Simulation summary

When Ga on Si's site next to Sn on Si's site in diamond cubic Si (Fd-3m) (charge 0, spin 1/2, about C3v symmetry, nucleus: Ga with 3 Si at 2.36 to 2.37 Å and 1 Sn at 2.66 Å, part of the defect, 2.66 Å from the atom with the most spin) is calculated with DFT-HSE06 (remark: probably depends on the cell's size), the atomic spin population (Voronoi partitioning) is 0.137 electrons, the net s-electron spin within the atom's projector augmented-wave sphere is 0.002 electrons, the net p-electron spin within the atom's projector augmented-wave sphere is 0.106 electrons and the d-orbital spin population in the atom's PAW sphere is 0.012 electrons.